compound & symmetry & functional & ΔE$_{mix}$ vs. Fmmm SnGe and Fmmm SiGe [meV atom⁻¹] \\
\hline
ordered Sn$_{0.25}$Si$_{0.25}$Ge$_{0.5}$ & Fmm2 & MACE-MPA-0 (machine-learned potential) & 33.96 \\